| compound | space group | case | functional | remark | result |
|---|---|---|---|---|---|
| ordered W0.75Mo0.25O3 | I4mm | +2.4% uniaxial strain along [100], other dimensions held | vdW-DF3-opt2 | - | calculated bandgap energy 0.37 eV |
| Ag3ZrSe4 | Pc | - | vdW-DF3-opt1 | doubtful: it includes the strain energy of another functional's geometry | ΔHf -0.36 eV atom⁻¹ |
| RbZnCoH6 | P312 | - | HSEsol | - | electron effective mass 1.90 mₑ |
| Ge3Sn8C | P3m1 | +3% biaxial strain in the (0001) plane, other dimensions held | DFT-HSE06 | - | calculated bandgap energy 0.00 eV |
| Ca3Nb2O8 | R-3m | - | DFT-r2SCAN | - | volume per atom 14.5 Å3/atom |
| Cu5AuSn2 | Amm2 | -2.25% biaxial strain in the (001) plane | DFT-r2SCAN | - | electronic density of states near the Fermi level (within about 0.2 eV) 0.243 states/eV per atom; strain energy 6.968 meV atom⁻¹; average in-plane stress (tensile positive) -3.282 GPa |
| CrAl3 | I4/mmm | +1% uniaxial strain along [001] | DFT-PBEsol | not the ground state | net spin moment 0.52 μ_B/atom |
| LiYbRhSb | F-43m | - | DFT-HSE06 | 4f moments left out | electronic density of states near the Fermi level (within about 0.2 eV) 0.459 states/eV per atom; maximum site-projected spin moment 0.002 μ_B |
| Mg7S2Se2Te3 | R3m | -0.75% biaxial strain in the (11-20) plane | DFT-HSE06 | - | calculated minimum direct band gap 2.349 eV; strain energy 0.785 meV atom⁻¹; average in-plane stress (tensile positive) -0.578 GPa |
| Ca4NiSe6 | R-3c | - | DFT-PBEsol | - | volume per atom 23.2 Å3/atom |
| Nb3Si2 | P4/mbm | - | r2SCAN+D3(BJ) | - | volume per atom 15.6 Å3/atom |
| aluminum diboride (AlB2) | P6/mmm | +1% uniaxial strain along [1-100] | DFT-HSE06 | - | volume per atom 8.5 Å3/atom |